Formula & Space group & Theory & Remark & Bulk over shear modulus & Longitudinal sound speed [km/s] & Transverse sound speed [km/s] & Mean sound speed [km/s] & Debye temperature [K] & Minimum lattice thermal conductivity [W/(m K)] \\
\hline
Sr2In & P-62m, No. 189 & DFT-r2SCAN & metallic, and in good metals electrons carry most of the heat & 1.78 & 3.17 & 1.80 & 2.00 & 173 & 0.32 \\